Computed values

GGA-PBEsol predicts that CdScPdNi (F-43m) has a volume of 15.8 Å3/atom. r2SCAN-L predicts that Sc$_{5}$Ag$_{4}$Cd (P4/mmm) has a volume of 20.5 Å3/atom.